First-principles data

At the r2SCAN+rVV10//rev-vdW-DF2 level, the reaction Zr(cyclo[CCHCHCHCH])Cl3* → ZrCl3* + cyclo[CCHCHCHCH]* on Si-terminated ZrSi2(021) (axes c < a < b) (remark: this method puts whole depositions too far uphill) shows an energy of reaction with all species adsorbed separately of -0.18 eV. According to r²SCAN, N on O's site near the interface of amorphous Al2O3 on amorphous InGaZnO4 (6.5 Å into the amorphous InGaZnO4 from interface 1) (remark: one site in one model; a metastable level in HSE06; the glass itself may hold the carrier; includes a wider rearrangement of the stack; an unsure charge correction; its depth differs with its charge; the same calculation in HSE06 missed its lab check) has a trap energy ET − EV for the +7/+6 transition, with respect to the a-InGaZnO4 valence band of 1.28 eV. At the HSE06 level, a Ti interstitial in ordered In0.25Al0.75P in P-43m (an ordered alloy) (remark: a lower state may be missing; this method missed its lab check on levels) shows a 300 K emission peak width (FWHM) for capture of a CBM electron by the +2 charge state of 0.23 eV. According to r²SCAN, a Ga atom (with a share of the trapped electrons; neighbours O at 1.88 and 1.92 Å; H at 1.65 Å; nearest metal Ga at 2.52 Å; 1.15 Å from the defect) at an O vacancy holding one H (charge -1; as H on metal; the missing O was bonded to 2 Ga and 1 Zn; nearest metals Ga at 1.2 Å, Ga at 1.7 Å, Zn at 2.7 Å, Ga at 3.5 Å and Zn at 3.6 Å) in amorphous Ga-Zn oxide (Ga:Zn = 1:1) (remark: such values missed their lab check; a learned potential made the glass; metals trap two of the electrons) has a ⁷¹Ga quadrupolar coupling constant C_Q of -21.0 MHz and a quadrupolar asymmetry of 0.56. According to BEEF-vdW on rev-vdW-DF2 geometries, an ordered monolayer of the phosphonic acid C12H27O3P (R-PO(OH)2 → RPO3* + H2, R = dodecyl) on bare Pt(111) (4.28 molecules per nm², 2 per cell) (remark: this kind of calculation missed its lab check; such changes were mostly too negative) has a ΔWF upon coating of -1.33 eV. According to GGA-PBEsol, Zn substituting for Cu at the Σ5 (210)[001] symmetric tilt grain boundary in fcc Cu (one Zn atom per 0.14 nm² of boundary, pulled along its normal at 0 K with the lateral lattice held, 30-site bicrystal 3.6 Å across at its narrowest with boundaries 12 Å apart) (remark: not checked against measurements; usually a few % past an instability) has a highest normal stress reached in ideal tensile deformation of 19.0 GPa. According to r2SCAN+rVV10, wurtzite AlN co-doped with Sr (25% of cation sites) and Sn (25% of cation sites) (stress-free, one quasi-random Al24Sr12Sn12N48 cell) has an average effective coordination number of Al of 3.8, an average first-shell bond length of Al of 1.914 Å, an average effective coordination number of Sr of 4.2, an average first-shell bond length of Sr of 2.454 Å, an average effective coordination number of Sn of 3.9 and an average first-shell bond length of Sn of 2.075 Å. At the RPBE//rev-vdW-DF2 level, the reaction Ni(tmeda)Cl2* → NiCl2* + tmeda* on Al-terminated NiAl(100) (tmeda: tetramethylethylenediamine) (remark: this method puts whole depositions too far uphill; may be bound too weakly, as this method favours another spin) shows an energy of reaction with all species adsorbed separately of -0.03 eV. According to r2SCAN with HSE06 band edges, Pd on Pb's site in tetragonal PbTiO3 in P4mm (remark: less sure for a partly filled d or f shell; the host's gap is unsure) has a trap level Et − Ev (0/2−) of 2.25 eV and a trap depth Ec − Et (0/2−) of 0.81 eV. According to ωB97M-V/SMD//B3LYP-D4 with 12 explicit outer waters plus a DLPNO-CCSD(T) correction found without them, the aqueous equilibrium [Co(C3H3O4)(H2O)5]²⁺ ⇌ [Co(C3H2O4)(H2O)4]⁺ + H2O + H⁺ (ligand, in any protonation state: malonate) (remark: the same calculation in ωB97M-V/SMD missed its lab check; the method's mean absolute error on like measurements is 1.9 log units; a structure keeps a stray imaginary mode) has a pKa value at 25 °C of -7.7. According to r2SCAN+rVV10, the reaction Ba(NMe2)* + F* + Ga(NMe2)3(g) → Ba(NMe2)2* + GaF(NMe2)2(g) at a top Ba atom (originally bonded to 7 F) on BaF2(111) (1.48 nm² cell) (remark: not checked against measurements) has a reaction energy of ligand uptake of 1.46 eV. According to harmonic transition-state theory on r2SCAN+rVV10//rev-vdW-DF2, the reaction O3* → O2* + O* on Ir(111) precovered with 2.5 Me-amd per nm² (1.61 nm² cell, Me-amd: N,N'-dimethylacetamidinate) (remark: the same calculation in rev-vdW-DF2 missed its lab check on clean surfaces' barriers; an adsorbed state may be short-lived; no saddle was found on the path; may be too fast, as any rise to the separated fragments isn't counted) has a log10 of the backward rate constant in site⁻¹ s⁻¹ at 300 °C and unit coverages of -6.1. According to r2SCAN molecular dynamics, the recoil ejection of HfCl from the surface of rearranged form of bare monoclinic HfO2(001), then modified (added HCl: 2.8 per nm²) (kick along the outward normal to the group HfCl as a whole, which has 5 Hf-O bonds to the surface and whose Hf lies 2.05 Å below the highest atom, 1.06 nm² cell at 0 K, one trajectory after a recoil of 17.85 eV, the departing fragment being the kicked atoms with any ligands that hung on them, less any that have broken away) has a rise of the departing fragment at a time of 122.8 fs of 3.51 Å, a rise of the departing fragment at a time of 157.3 fs of 4.01 Å, a rise of the departing fragment at a time of 196.3 fs of 4.50 Å, a rise of the departing fragment at a time of 236.8 fs of 5.00 Å and a rise of the departing fragment at a time of 282.94 fs of 5.50 Å. At the optB88-vdW//rev-vdW-DF2 level, the reaction Al(CH3CH(CH2)CH3)(Me-amd)* → Al(Me-amd)* + CH3CH(CH2)CH3* on Al-terminated Ni2Al3(10-11) (Me-amd: N,N'-dimethylacetamidinate) (remark: this method puts whole depositions too far uphill) shows an energy of reaction with all species adsorbed separately of 0.28 eV. At the PBEsol (partly with r2SCAN force constants) + T-matrix and Boltzmann transport level, In-site Mn in bixbyite In2O3 in Ia-3 (C2-symmetric In site, charge +1, 3 unpaired electrons, no free-carrier scattering, 1e20 defects/cm³) (remark: the same calculation in r2SCAN missed its lab check on dopants that give free carriers; the defect's scattering is probably a little low; leaves out scattering by the defect's spin or reorientation) shows an avg. phonon-defect scattering rate (ΔIFC only, f = 0.5 THz) of 0.014 ns⁻¹, an avg. phonon-defect scattering rate (ΔIFC only, f = 1 THz) of 0.24 ns⁻¹, an avg. phonon-defect scattering rate (ΔIFC only, f = 1.5 THz) of 1.3 ns⁻¹, an avg. phonon-defect scattering rate (ΔIFC only, f = 2 THz) of 5.1 ns⁻¹, an avg. phonon-defect scattering rate (ΔIFC only, f = 3 THz) of 38 ns⁻¹ and an avg. phonon-defect scattering rate (ΔIFC only, f = 4 THz) of 39 ns⁻¹. At the PBEsol on r2SCAN geometries level, Ta diffusing interstitially in hafnium carbide HfC in Fm-3m (remark: not checked against measurements) shows a migration barrier in all three dimensions of 1.55 eV and a solution energy at the highest saddle point, relative to bulk Ta of 11.53 eV.